With HSE06 hybrid DFT, we obtain for SrCu₄Ga₄(101) (space group I4/m) (7.9 Å thick film) a DOS within ~0.2 eV of EF of 0.335 states/eV per atom.

Calculations on ordered LaIn₀.₅Ga₀.₅(110) (space group P4/mmm) (5.4 Å thick film) with optB88-vdW (remark: doubtful) yield a DOS within ~0.2 eV of EF of 0.824 states/eV per atom.

With HSEsol, we obtain for Hf₂CSe MAX phase(11-20) (5.1 Å thick film) (remark: doubtful) a DOS within ~0.2 eV of EF of 0.438 states/eV per atom.

With DFT-LDA, we obtain for L12 Pu₃Ga (remark: not the ground state) a DOS within ~0.2 eV of EF of 3.344 states/eV per atom, a mean Fermi velocity ⟨vF⟩ of 1.213 10⁵ m/s, a spin polarization near the Fermi level of 59.11 % and a highest spin magnetic moment among all atomic sites of 4.747 μ_B.

With r2SCAN meta-GGA, we obtain for RhBi₄(110) (space group P4/nbm) (6.6 Å thick film) a DOS within ~0.2 eV of EF of 0.382 states/eV per atom.

With DFT-LDA, we obtain for a (100)-oriented slab of ordered W₀.₇₅Mo₀.₂₅C (~7 Å thick ({11-20} of the parent hexagonal lattice), outermost Mo replaced by Nb) (remark: doubtful) a DOS within ~0.2 eV of EF of 0.459 states/eV per atom.

With rMS-RPBEl, we obtain for NbPdSi(010) (space group Pnma) (5.6 Å thick film) a DOS within ~0.2 eV of EF of 0.736 states/eV per atom.

With GGA-PBEsol, we obtain for MoNi₂Zn (space group P4/mmm) a DOS within ~0.2 eV of EF of 0.725 states/eV per atom, a mean Fermi velocity ⟨vF⟩ of 3.536 10⁵ m/s, a G_VRH of 98.23 GPa, a Young's modulus E in the Hill approximation of 255.0 GPa, an elastic stiffness coefficient c11 of 365.1 GPa and an elastic stiffness coefficient c12 of 111.0 GPa.